Calculated properties

| formula | space group | functional | remark | elastic Debye temperature θ_D [K] |
|---|---|---|---|---|
| Mg3Hg2Se5 | I-4m2 | PBEsol | - | 184.7 |
| LuGaC | P21/m | r2SCAN | - | 402.6 |
| Cd2SnPbAs2Sb2 | P1 | PET-OMat-S (machine-learned potential) | - | 174.8 |
| Ca2RhGeSn | C2/m | PBEsol | - | 303.4 |
| Al5AsTe3Se | Imm2 | PET-OMAD-S (machine-learned potential) | - | 264.1 |
| Cs2CuAgO2 | Fmmm | r2SCAN | - | 154.6 |
| K4Mg4As2BiSb | I4mm | r2SCAN | - | 240.6 |
| Ag3CuIn | Pnma | PBEsol | - | 192.8 |
| Ca3MgS3O | Amm2 | MACE-MPA-0 (machine-learned potential) | - | 430.0 |
| BaCaAsP | P3m1 | HSE06 | - | 279.2 |
| WCo4Rh4 | Cm | MACE-MPA-0 (machine-learned potential) | - | 442.7 |
| Zn3BiI3 | Pm | SevenNet-0 (machine-learned potential) | - | 112.5 |
| Mn3Ir2Se8 | C2/m | MACE-MPA-0 (machine-learned potential) | not the ground state | 176.9 |
| Zr2NbIn | P4/mmm | PBEsol | - | 293.3 |
| Mg2PbS3 | P-3m1 | PBEsol | - | 353.6 |
| Ti4NbMo3Fe4 | P2/m | MACE-MPA-0 (machine-learned potential) | - | 361.7 |
| CaMg5Cu2 | Immm | r2SCAN | - | 324.3 |
| WNi2Co | Ama2 | MACE-MPA-0 (machine-learned potential) | - | 438.4 |
| Sc5ZrN6 | C2/m | r2SCAN | - | 870.8 |
| Mg3Hf2ZrN6 | C2/m | PET-OMat-S (machine-learned potential) | - | 603.8 |
| Ba3NiRu2Ir3Sb6 | F222 | PET-OMat-S (machine-learned potential) | - | 188.3 |
| Nb2WMo4 | Fmm2 | PBEsol | - | 405.4 |
| Hg4Mg8TeS7Se4 | P3m1 | MACE-MPA-0 (machine-learned potential) | - | 204.2 |
| TiTaPtAl3 | Amm2 | PBEsol | - | 382.2 |